Calculated properties

Compound, Symmetry, System, Functional, Remark, Substitution energy [eV]
SrMnF5, C2/c, "O substituting for F (site 1 of 3), 1 in 20", DFT-HSE06, not the ground state; doubtful: this method may have relaxed the cell to another structure than the given one, 3.0
β-Nb2C, -, "Sr_Nb center, 1 in 18", optB88-vdW, doubtful: it includes the strain energy of another functional's geometry, 4.2
Ga4NP2As, No. 8, "Te_P center (site 2 of 4), 1 in 12", mBEEF, doubtful: it includes the strain energy of another functional's geometry, 1.5
Al4Ga3Ba2Ge, No. 115, "Bi_Ge center, 1 in 4", PET-OMat-S (machine-learned potential), -, 0.6
Ag3Br2Cl2, No. 2, "I_Br center, 1 in 10", BEEF-vdW, doubtful: it includes the strain energy of another functional's geometry, 0.2
Sr3Ga3Ge2TaO14, No. 150, "Fe_Ge center, 1 in 4", AM05, doubtful: it includes the strain energy of another functional's geometry, 2.2
GeSi11, P31m, "Sb substituting for Si (site 5 of 5), 1 in 66", SevenNet-0 (machine-learned potential), -, 0.3
Al5Cu2NiIr2, No. 38, "Si_Al center (next to 6 Al, 6 Cu and 2 Ni), 1 in 20", DFT-PBEsol, -, 0.8
MgIrGe, P-62m, "Al substituting for Ge (next to 3 Ir and 6 Mg), 1 in 9", TPSS, doubtful: it includes the strain energy of another functional's geometry, 0.2
layered perovskite RuSr2O4, No. 139, "Y_Sr center, 1 in 10", DFT-PBEsol, -, -1.3
γ′-Co3Ta, -, "Sb_Co center, 1 in 24", MACE-MPA-0 (machine-learned potential), -, 1.6
Hf3Ge2, No. 127, "Pd_Ge center, 1 in 12", DFT-PBEsol, -, 1.1
Zr3Mo3N4, R32, "Ti substituting for Zr, 1 in 12", DFT-PBEsol, -, -0.1
orthorhombic perovskite AlScO3, -, "Ti_Sc center, 1 in 8", DFT-HSE06, doubtful: it includes the strain energy of another functional's geometry, 2.0
Rh5VMg2B2, No. 127, "Fe_V center, 1 in 4", PET-OMat-S (machine-learned potential), -, 0.3
Sn2Au, No. 15, "Al_Sn center, 1 in 16", DFT-HSE06, -, 0.0
Cu2VZrGe4, No. 99, "Al_Ge center (next to 4 Cu and 4 V), 1 in 16", PET-OMat-S (machine-learned potential), -, -0.3
Al7Nb6, No. 166, "Co_Al center (6-fold site), 1 in 28", r²SCAN+rVV10, -, -0.6
Ti3NbHfC5, No. 160, "W_Ti center (site 3 of 3), 1 in 12", r²SCAN+SOC, doubtful: it includes the strain energy of another functional's geometry, 1.8
MoTa6, No. 139, "Sn_Ta center (site 2 of 3), 1 in 30", PET-MAD-S 1.6 (machine-learned potential), -, -0.1
Zn2HgS3, No. 160, "Mg_Zn center (site 1 of 2), 1 in 8", DFT-PBEsol, -, -1.2
GaIn5P2Sb4, No. 25, "Mg_In center (site 4 of 5), 1 in 10", DFT-PBEsol, doubtful: it includes the strain energy of another functional's geometry, 0.1
MgSiO3 ilmenite, -, "Pd_Si center, 1 in 14", DFT-r2SCAN, -, 7.7
Al6Ni2CoRu3, No. 38, "Au_Ru center (next to 8 Al, 2 Co, 1 Ni and 3 Ru), 1 in 6", DFT-r2SCAN, -, 0.9
SnZrS2Se2, No. 9, "Sb_Sn center, 1 in 4", AM05, doubtful: it includes the strain energy of another functional's geometry, 0.4
CaMgCu, P31m, "Pt substituting for Cu (next to 3 Ca and 6 Mg), 1 in 18", MACE-MPA-0 (machine-learned potential), -, -2.1
ordered GaP0.75As0.25, No. 36, "Si_As center, 1 in 4", MACE-MPA-0+D3(BJ) (machine-learned potential), -, 1.1
rock salt PbTe, No. 225, "Pd_Pb center, 1 in 16", AM05, -, 1.8
Zn3Se2Te, C222, "In substituting for Zn (next to 3 Se and 1 Te), 1 in 12", DFT-HSE06, -, 1.6
Ni5SiAs, P4/mmm, "Ge substituting for As, 1 in 4", DFT (LDA), doubtful: it includes the strain energy of another functional's geometry, 0.0
Ni2LaMgP2, No. 164, "Zn_Mg center, 1 in 4", DFT-PBEsol, -, 0.7
CdZn2Se3, P3m1, "Al substituting for Zn (site 1 of 2), 1 in 8", DFT-r2SCAN, -, 1.0